Compound  Symmetry  Functional  Fractional change in magnetic moment per fractional change in volume  Bulk modulus [GPa]
FeTiB₃  Cmcm  r2SCAN  2.15  236
LaAg2TeO6  P21/c  r2SCAN  0.29  117
Co₆CaAs₄  P-6m2  r2SCAN  4.24  135
CrVP₄  Cm  r2SCAN  3.26  160
FeCrV  P4/nmm  r2SCAN  1.77  133
MnAgTeO₆  P-31c  r2SCAN  0.11  111
Fe₃MnZr₄  P4/mmm  r2SCAN  2.31  90.6
Zn₅TiSc₄  P4/mmm  r2SCAN  1.11  87.0
AlCo₅  P-62m  r2SCAN  0.66  199
La2ZnSi  P21/m  r2SCAN  1.08  53.9
FeTi₂B₂  P4/mbm  r2SCAN  5.56  223
Y₈Ge₅Se  I-4  r2SCAN  0.43  70.6